First-principles data

compound & space group & theory & density of states within about 0.4 eV of the Fermi energy [states/eV per atom] \\
\hline
BaAg$_{2}$Zn$_{2}$ & Fmmm & GGA-PBEsol & 0.494 \\